(0001) surface of β-Si3N4 bearing 6.0 NH2 and 6.0 NH per square nanometer, those unreacted N-H bonds that were held in place (11 per cell) around the step N-H* + MoCl5 → N-MoCl4* + HCl, 1.5 nm² per periodic cell / finite-field PBEsol (remark: not checked against measurements; other bonds also changed, which the equation doesn't show; the product may have lower forms; each bond is taken as a local mode) / summed infrared intensity of their stretches (after the step, field normal to the surface) 125 km/mol